First-principles data

Q: What does PBEsol give for monoclinic CrPAs (C2/m)?
A: The unit-cell edge length a is 8.427 angstrom, the lattice constant b is 3.076 angstrom, the c-axis length is 7.163 angstrom, the crystallographic density Dx is 6.532 g/cm3, the mean nearest-neighbor separation is 2.347 angstrom and the cell angle beta (conventional cell) is 120.1 °.

Task: estimate the PBE+D3(BJ) result for trigonal CuSb2GaSe5 (P3m1).
Answer: unit-cell edge length a 3.894 angstrom, c-axis length 15.30 angstrom, crystallographic density Dx 6.380 g/cm3, mean nearest-neighbor separation 2.694 angstrom and average interlayer spacing 15.30 angstrom

Q: What does PBEsol give for orthorhombic GeSi7 (Pmm2)?
A: The unit-cell edge length a is 3.868 angstrom, the lattice constant b is 7.742 angstrom, the c-axis length is 5.461 angstrom, the crystallographic density Dx is 2.734 g/cm3, the mean nearest-neighbor separation is 2.360 angstrom and the average distance between Ge and its 4 nearest neighbours is 2.398 angstrom.

Q: What does PBE give for AgCuIn2Se4 (I-4)?
A: The unit-cell edge length a is 6.009 angstrom and the c-axis length is 12.03 angstrom.